Calculated properties

crystal; space group; system; method; remark; result
monoclinic hafnium oxide; -; Ca_Hf–Si_Hf, ground-state configuration in each charge state; HSE06; not checked against measurements; "lowest diagonal component of the elastic dipole tensor in its principal axes, for charge state -2 and a Fermi level at the valence band edge (positive if it swells the crystal) -5.9 eV; middle of the three eigenvalues of the elastic dipole P, charge state q = -2, Fermi level pinned at the VBM, P > 0 for expansion 11.4 eV; elastic dipole tensor, max. principal value (q = -2, E_F at VBM, > 0 for expansion) 20.4 eV"
alpha-quartz silica; P3221; C_Si–Zr_Si, ground-state configuration in each charge state; HSE06; not checked against measurements; "lowest principal value of the force dipole tensor at defect charge q = 0 (positive when it dilates the crystal) -7.3 eV; intermediate principal elastic dipole component, charge 0 (sign convention: positive = expansive) -2.8 eV; P_1 in the 0 charge state (elastic dipole principal values ordered P_1 ≥ P_2 ≥ P_3, positive for dilatation of the crystal) 5.9 eV"
gallium nitride; -; Ge_Ga–Zn_Ga, ground-state configuration in each charge state; DD-r²SCAN; not checked against measurements; "lowest principal value of the force dipole tensor at defect charge q = 0 (positive when it dilates the crystal) 0.2 eV; intermediate principal elastic dipole component, charge 0 (sign convention: positive = expansive) 0.4 eV; P_1 in the 0 charge state (elastic dipole principal values ordered P_1 ≥ P_2 ≥ P_3, positive for dilatation of the crystal) 0.9 eV"
zinc telluride; -; N_Te–H_i, ground-state configuration in each charge state; HSE06; not checked against measurements; "lowest principal value of the force dipole tensor at defect charge q = 0 (positive when it dilates the crystal) -9.0 eV; intermediate principal elastic dipole component, charge 0 (sign convention: positive = expansive) -9.0 eV; P_1 in the 0 charge state (elastic dipole principal values ordered P_1 ≥ P_2 ≥ P_3, positive for dilatation of the crystal) -1.5 eV"
rutile GeO2; P42/mnm; As on Ge's site next to As on Ge's site, in its lowest form at each charge; r2SCAN; not checked against measurements; "lowest principal value of the force dipole tensor at defect charge q = 0 (positive when it dilates the crystal) 10.2 eV; intermediate principal elastic dipole component, charge 0 (sign convention: positive = expansive) 15.6 eV; P_1 in the 0 charge state (elastic dipole principal values ordered P_1 ≥ P_2 ≥ P_3, positive for dilatation of the crystal) 21.8 eV"
rutile tin dioxide; -; point defect Zr_i, in the lowest-energy configuration along its migration path; r2SCAN; not checked against measurements; "lowest diagonal component of the elastic dipole tensor in its principal axes, for charge state +4 and a Fermi level at the valence band edge (positive if it swells the crystal) 14.8 eV; middle of the three eigenvalues of the elastic dipole P, charge state q = +4, Fermi level pinned at the VBM, P > 0 for expansion 20.3 eV; elastic dipole tensor, max. principal value (q = +4, E_F at VBM, > 0 for expansion) 29.9 eV"
CaF2; Fm-3m; interstitial Br, in the lowest form on its migration path; r2SCAN; not checked against measurements; "lowest diagonal component of the elastic dipole tensor in its principal axes, for charge state -1 and a Fermi level at the valence band edge (positive if it swells the crystal) 17.0 eV; middle of the three eigenvalues of the elastic dipole P, charge state q = -1, Fermi level pinned at the VBM, P > 0 for expansion 19.2 eV; elastic dipole tensor, max. principal value (q = -1, E_F at VBM, > 0 for expansion) 27.9 eV"
monoclinic ZrO2; P21/c; Ga on Zr's site next to Ga on Zr's site, in its lowest form at each charge; HSE06; not checked against measurements; "lowest diagonal component of the elastic dipole tensor in its principal axes, for charge state -2 and a Fermi level at the valence band edge (positive if it swells the crystal) -12.4 eV; middle of the three eigenvalues of the elastic dipole P, charge state q = -2, Fermi level pinned at the VBM, P > 0 for expansion -2.8 eV; elastic dipole tensor, max. principal value (q = -2, E_F at VBM, > 0 for expansion) 0.9 eV"
HZO; Pc; Sr_Hf–Vac_O, chemically ordered alloy, most stable configuration at every charge state; HSE06; not checked against measurements; "lowest principal value of the force dipole tensor at defect charge q = 0 (positive when it dilates the crystal) 9.6 eV; intermediate principal elastic dipole component, charge 0 (sign convention: positive = expansive) 11.1 eV; P_1 in the 0 charge state (elastic dipole principal values ordered P_1 ≥ P_2 ≥ P_3, positive for dilatation of the crystal) 16.3 eV"
rhombohedral perovskite lanthanum aluminate; -; Sr_La–H_i, ground-state configuration in each charge state; DD-r²SCAN; "rough, as the host's stress is far from linear; the supercell may bias an open shell's anisotropy; depends on the cell's size; not checked against measurements"; "lowest diagonal component of the elastic dipole tensor in its principal axes, for charge state +1 and a Fermi level at the valence band edge (positive if it swells the crystal) -2.1 eV; middle of the three eigenvalues of the elastic dipole P, charge state q = +1, Fermi level pinned at the VBM, P > 0 for expansion 6.8 eV; elastic dipole tensor, max. principal value (q = +1, E_F at VBM, > 0 for expansion) 12.1 eV"
zinc-blende ZnS; F-43m; vacancy of S next to a vacancy of Zn, in its lowest form at each charge; DD-r²SCAN; not checked against measurements; "lowest diagonal component of the elastic dipole tensor in its principal axes, for charge state -2 and a Fermi level at the valence band edge (positive if it swells the crystal) -17.2 eV; middle of the three eigenvalues of the elastic dipole P, charge state q = -2, Fermi level pinned at the VBM, P > 0 for expansion -17.2 eV; elastic dipole tensor, max. principal value (q = -2, E_F at VBM, > 0 for expansion) -10.3 eV"
wurtzite beryllium oxide; -; F_O–Vac_Be, ground-state configuration in each charge state; DD-r²SCAN; "the spin is unsure; not checked against measurements"; "lowest diagonal component of the elastic dipole tensor in its principal axes, for charge state +1 and a Fermi level at the valence band edge (positive if it swells the crystal) 1.8 eV; middle of the three eigenvalues of the elastic dipole P, charge state q = +1, Fermi level pinned at the VBM, P > 0 for expansion 3.8 eV; elastic dipole tensor, max. principal value (q = +1, E_F at VBM, > 0 for expansion) 10.1 eV"
aluminum arsenide; -; point defect C_i, in the lowest-energy configuration along its migration path; HSE06; "a rival form or path lies close; not checked against measurements"; "lowest diagonal component of the elastic dipole tensor in its principal axes, for charge state -2 and a Fermi level at the valence band edge (positive if it swells the crystal) -7.0 eV; middle of the three eigenvalues of the elastic dipole P, charge state q = -2, Fermi level pinned at the VBM, P > 0 for expansion -3.6 eV; elastic dipole tensor, max. principal value (q = -2, E_F at VBM, > 0 for expansion) 14.5 eV"
cubic Y2O3; Ia-3; interstitial Ti, in the lowest form on its migration path; r2SCAN; "the supercell may bias an open shell's anisotropy; not checked against measurements"; "lowest diagonal component of the elastic dipole tensor in its principal axes, for charge state +2 and a Fermi level at the valence band edge (positive if it swells the crystal) 6.6 eV; middle of the three eigenvalues of the elastic dipole P, charge state q = +2, Fermi level pinned at the VBM, P > 0 for expansion 6.6 eV; elastic dipole tensor, max. principal value (q = +2, E_F at VBM, > 0 for expansion) 12.3 eV"
4H-SiC; P63mc; Ga on Si's site next to interstitial F, in its lowest form at each charge; HSE06; not checked against measurements; "lowest principal value of the force dipole tensor at defect charge q = 0 (positive when it dilates the crystal) 11.7 eV; intermediate principal elastic dipole component, charge 0 (sign convention: positive = expansive) 14.5 eV; P_1 in the 0 charge state (elastic dipole principal values ordered P_1 ≥ P_2 ≥ P_3, positive for dilatation of the crystal) 35.3 eV"
β-Ga2O3; C2/m; Fe on Ga's site next to Li on Ga's site, in its lowest form at each charge; r2SCAN; "the supercell may bias an open shell's anisotropy; not checked against measurements"; "lowest diagonal component of the elastic dipole tensor in its principal axes, for charge state -1 and a Fermi level at the valence band edge (positive if it swells the crystal) -2.8 eV; middle of the three eigenvalues of the elastic dipole P, charge state q = -1, Fermi level pinned at the VBM, P > 0 for expansion 1.0 eV; elastic dipole tensor, max. principal value (q = -1, E_F at VBM, > 0 for expansion) 2.0 eV"
sapphire (alumina); -; Si_Al–Zr_Al, ground-state configuration in each charge state; HSE06; "the pair may not be bound; not checked against measurements"; "lowest diagonal component of the elastic dipole tensor in its principal axes, for charge state +2 and a Fermi level at the valence band edge (positive if it swells the crystal) 9.0 eV; middle of the three eigenvalues of the elastic dipole P, charge state q = +2, Fermi level pinned at the VBM, P > 0 for expansion 9.3 eV; elastic dipole tensor, max. principal value (q = +2, E_F at VBM, > 0 for expansion) 21.0 eV"
gallium arsenide; -; N_As–Sn_Ga, ground-state configuration in each charge state; DD-r²SCAN; -; "lowest diagonal component of the elastic dipole tensor in its principal axes, for charge state -1 and a Fermi level at the valence band edge (positive if it swells the crystal) -10.1 eV; middle of the three eigenvalues of the elastic dipole P, charge state q = -1, Fermi level pinned at the VBM, P > 0 for expansion -10.1 eV; elastic dipole tensor, max. principal value (q = -1, E_F at VBM, > 0 for expansion) 6.7 eV"
zinc-blende SiGe; F-43m; Nb on Si's site, an ordered alloy, in its lowest form at each charge; r2SCAN; not checked against measurements; "lowest diagonal component of the elastic dipole tensor in its principal axes, for charge state +1 and a Fermi level at the valence band edge (positive if it swells the crystal) -9.1 eV; middle of the three eigenvalues of the elastic dipole P, charge state q = +1, Fermi level pinned at the VBM, P > 0 for expansion 6.5 eV; elastic dipole tensor, max. principal value (q = +1, E_F at VBM, > 0 for expansion) 6.5 eV"
C; Fd-3m; Al on C's site next to interstitial C, in its lowest form at each charge; r2SCAN; the spin is unsure; "lowest diagonal component of the elastic dipole tensor in its principal axes, for charge state -1 and a Fermi level at the valence band edge (positive if it swells the crystal) 39.2 eV; middle of the three eigenvalues of the elastic dipole P, charge state q = -1, Fermi level pinned at the VBM, P > 0 for expansion 45.5 eV; elastic dipole tensor, max. principal value (q = -1, E_F at VBM, > 0 for expansion) 92.3 eV"
rock-salt ZrN; Fm-3m; Pd on Zr's site next to a vacancy of Zr, in the lowest form on its migration path; PBEsol; "a rival form or path lies close; not checked against measurements"; "P_min, lowest principal value of the elastic dipole tensor P_ij (P > 0 for expansion) -3.1 eV; second-largest principal component of the elastic dipole tensor (positive if the defect expands the lattice) 2.3 eV; largest principal value of the elastic dipole tensor (positive for lattice expansion) 2.3 eV"
indium phosphide; -; N_P–P_In, ground-state configuration in each charge state; DD-r²SCAN; the pair may not be bound; "lowest diagonal component of the elastic dipole tensor in its principal axes, for charge state +2 and a Fermi level at the valence band edge (positive if it swells the crystal) -15.8 eV; middle of the three eigenvalues of the elastic dipole P, charge state q = +2, Fermi level pinned at the VBM, P > 0 for expansion -14.5 eV; elastic dipole tensor, max. principal value (q = +2, E_F at VBM, > 0 for expansion) -7.3 eV"
germanium; -; Si_Ge–F_i, ground-state configuration in each charge state; DD-r²SCAN; -; "lowest diagonal component of the elastic dipole tensor in its principal axes, for charge state -1 and a Fermi level at the valence band edge (positive if it swells the crystal) -0.2 eV; middle of the three eigenvalues of the elastic dipole P, charge state q = -1, Fermi level pinned at the VBM, P > 0 for expansion 3.1 eV; elastic dipole tensor, max. principal value (q = -1, E_F at VBM, > 0 for expansion) 3.1 eV"
zinc-blende boron arsenide; -; Be_B–Vac_As, ground-state configuration in each charge state; r2SCAN; not checked against measurements; "lowest principal value of the force dipole tensor at defect charge q = 0 (positive when it dilates the crystal) -6.8 eV; intermediate principal elastic dipole component, charge 0 (sign convention: positive = expansive) 0.7 eV; P_1 in the 0 charge state (elastic dipole principal values ordered P_1 ≥ P_2 ≥ P_3, positive for dilatation of the crystal) 0.7 eV"